Within r2SCAN, tetragonal CoHf4Ge [P4/mcc, tetragonal] (remark: the magnetic order is undecided) is found to have a net magnetic moment of 0.01 μB per atom.